1. CuAu-ordered InGaSb$_{2}$, ε_[110] = +1%, uniaxial: DFT-PBEsol lattice constant a 4.482 Å, lattice constant c 6.305 Å, density 5.614 g/cm³, mean distance to the nearest neighbour 2.710 Å, shortest distance from Sb to its first shell of neighbours 2.679 Å, longest distance from Sb to its first shell of neighbours 2.803 Å
2. monoclinic Pb$_{6}$SeTe$_{5}$ (C2/m, #12), (100) in-plane biaxial strain of +2.4%: DFT-PBE longest distance from Te to its first shell of neighbours 3.346 Å